Calculated properties

Compound & Space group & Method & Remark & Electron effective mass [electron masses] \\
\hline
tetragonal Bi1 Lu2 O8 V1 & I-4 & MVS & doubtful & 3.78 \\